crystal, space group, case, theory, remark, result
β-SiC, -, substitutional Br on the C site (Br_C), DFT-HSE06, a further charge may be stable, "maximum stable charge state, q_max 3 e; lower limit of the stable charge states 0.00 e"
antimonselite (Sb2Se3), -, "substitutional Zn on the Sb site (Zn_Sb), at the 4c position, 6 × Se at ⟨d⟩ = 2.95 Å", DD-RSH-CAM, this method missed its lab check, "maximum stable charge state, q_max 1 e; lower limit of the stable charge states -1 e"
cubic B1 N1, F-43m, substitutional Mg on the B site (Mg_B), DD-RSH-CAM, this method missed its lab check, "maximum stable charge state, q_max 1 e; lower limit of the stable charge states -1 e"
trigonal LiNbO3, -, Mg in an interstitial position (Mg_i), r²SCAN with HSE06 band edges, a lower state may be missing; the guest may have taken a host atom's site; a further charge may be stable, "maximum stable charge state, q_max 2 e"
zircon-type ZrSiO4, -, W in an interstitial position (W_i), r²SCAN with HSE06 band edges, a lower state may be missing, "maximum stable charge state, q_max 6 e"
orthorhombic Ta3N5, -, "substitutional Mo on the Ta site (Mo_Ta), occupying 8f with 6 N neighbours at an average 2.09 Å", DFT-HSE06, -, "maximum stable charge state, q_max 1 e; lower limit of the stable charge states -1 e"
α-quartz SiO2, P3_221, N in an interstitial position (N_i), DFT-HSE06, a lower state may be missing; a further charge may be stable; the carriers may be the host's own; a charge may not be stable; this method missed its lab check, "maximum stable charge state, q_max 3 e"
monoclinic Al7 In1 N8, Cm, "substitutional Hf on the In site (Hf_In), ordered phase of the alloy", DFT-HSE06, a further charge may be stable; this method missed its lab check, "maximum stable charge state, q_max 1 e; lower limit of the stable charge states 0.00 e"
beta-Si3N4, P63/m, Au on Si's site, DD-RSH-CAM, a charge may not be stable; the carriers may be the host's own, "maximum stable charge state, q_max 3 e"
W-substitutional Re in freestanding ML 2H-WTe2, -, -, dielectric-dependent range-separated hybrid r²SCAN, -, highest thermodynamically stable charge state 1 e; lower limit of the stable charge-state range -1 e
tetragonal PbTiO3, P4mm, Zn in an interstitial position (Zn_i), DFT-HSE06, a lower state may be missing; a further charge may be stable; this method missed its lab check, "maximum stable charge state, q_max 2 e; lower limit of the stable charge states 0.00 e"
cubic Al1 As4 In3, P-43m, "substitutional Hf on the Al site (Hf_Al), ordered phase of the alloy", r²SCAN+rVV10 with HSE06 band edges, this method missed its lab check, "maximum stable charge state, q_max 1 e; lower limit of the stable charge states 0.00 e"
W-substitutional Na in freestanding ML 2H-WS2, -, -, dielectric-dependent range-separated hybrid r²SCAN, -, highest thermodynamically stable charge state 1 e; lower limit of the stable charge-state range -2 e
tetragonal Ge1 Si3, P-4m2, "substitutional K on the Si site (K_Si), ordered alloy, Wyckoff 2g, site coordination 2 Si + 2 Ge, d_avg = 2.38 Å", DD-RSH-CAM, a charge may not be stable; a further charge may be stable; this method missed its lab check, "maximum stable charge state, q_max 1 e; lower limit of the stable charge states -2 e"
α-Al2O3, -, substitutional Ce on the Al site (Ce_Al), DFT-HSE06, a charge may not be stable; the carriers may be the host's own; not checked against measurements, "maximum stable charge state, q_max 2 e"
cubic Sc2O3, -, "substitutional Ge on the Sc site (Ge_Sc), Wyckoff 8a site, 6-fold coordinated by O, mean neighbour distance 2.12 Å", DD-RSH-CAM, this method missed its lab check, "maximum stable charge state, q_max 1 e; lower limit of the stable charge states -1 e"
MgAl2O4 spinel, -, substitutional As on the O site (As_O), DD-RSH-CAM, a further charge may be stable; this method missed its lab check, "maximum stable charge state, q_max 3 e; lower limit of the stable charge states -1 e"
rhombohedral O6 Pb2 Ti1 Zr1, R3m, "substitutional La on the Pb site (La_Pb), Wyckoff 3a site, 9-fold coordinated by O, mean neighbour distance 2.77 Å", DD-RSH-CAM, a lower state may be missing; a further charge may be stable; this method missed its lab check, "maximum stable charge state, q_max 1 e; lower limit of the stable charge states 0.00 e"
tetragonal perovskite BaTiO3, -, substitutional Co on the Ti site (Co_Ti), DD-RSH-CAM, the perfect host is probably unstable at 0 K; the carriers may be the host's own; a charge may not be stable; a further charge may be stable; this method missed its lab check, "maximum stable charge state, q_max 3 e"
greenockite (CdS), -, Cr in an interstitial position (Cr_i), r²SCAN+rVV10 with HSE06 band edges, a lower state may be missing; a charge may not be stable; a further charge may be stable, "maximum stable charge state, q_max 3 e"
orthorhombic Hf1 O4 Zr1, Cmmm, substitutional Mg on the Hf site (Mg_Hf), r²SCAN with HSE06 band edges, a further charge may be stable, "maximum stable charge state, q_max 0.00 e; lower limit of the stable charge states -2 e"
cubic ZnSe, -, substitutional Sb on the Se site (Sb_Se), DFT-HSE06, not checked against measurements, "maximum stable charge state, q_max 1 e; lower limit of the stable charge states -1 e"
wurtzite GaN, P6_3mc, substitutional Re on the Ga site (Re_Ga), DFT-HSE06, a further charge may be stable; a charge may not be stable, "maximum stable charge state, q_max 4 e"
triclinic Ge4 S1 Se3, P-1, "substitutional Al on the Ge site (Al_Ge), chemically ordered alloy, 2i lattice site, coordination shell of 1 S and 2 Se with mean radius 2.53 Å", r²SCAN+rVV10 with HSE06 band edges, this method missed its lab check, "maximum stable charge state, q_max 1 e; lower limit of the stable charge states -1 e"
romarchite (SnO), -, substitutional Mo on the Sn site (Mo_Sn), DFT-HSE06, a charge may not be stable; this method missed its lab check, "maximum stable charge state, q_max 1 e; lower limit of the stable charge states 0.00 e"
α-Ga2O3, R-3c, substitutional Cr on the Ga site (Cr_Ga), r²SCAN with HSE06 band edges, a further charge may be stable; this method missed its lab check, "maximum stable charge state, q_max 3 e; lower limit of the stable charge states 0.00 e"
rutile GeO2, P42/mnm, S on O's site, r²SCAN with HSE06 band edges, -, "maximum stable charge state, q_max 2 e; lower limit of the stable charge states 0.00 e"
monoclinic As2Te3, -, Si in an interstitial position (Si_i), r²SCAN+rVV10 with HSE06 band edges, a lower state may be missing; a further charge may be stable; this method missed its lab check, "maximum stable charge state, q_max 2 e"
zinc-blende GaP, -, substitutional N on the P site (N_P), DD-RSH-CAM, -, "maximum stable charge state, q_max 0.00 e; lower limit of the stable charge states -1 e"
monoclinic As2Se3, P21/c, "Hf on As's site, on the 4e site with 3 Se neighbours at a mean 2.42 Å", r²SCAN+rVV10 with HSE06 band edges, a further charge may be stable; this method missed its lab check, "maximum stable charge state, q_max 1 e"
polar orthorhombic ZrO2, -, N in an interstitial position (N_i), DFT-HSE06, a lower state may be missing; a further charge may be stable; this method missed its lab check, "maximum stable charge state, q_max 3 e; lower limit of the stable charge states -3 e"
c-Si, -, Fe in an interstitial position (Fe_i), r²SCAN with HSE06 band edges, a lower state may be missing; a further charge may be stable, "maximum stable charge state, q_max 1 e; lower limit of the stable charge states 0.00 e"